Computed values

compound  symmetry  system  method  theoretical bandgap [eV]
C2H2N2O  Pnma, no. 62  -  HSE06+D3(BJ)  5.3
LiTlO  P63mc  -  LDA  1.4
Al3In2P4Sb  Imm2, no. 44  on the lattice of In2Al3As4Sb  PBEsol  0.6
Ca4Al2Ge2AsP  Pm  -  HSE06  0.5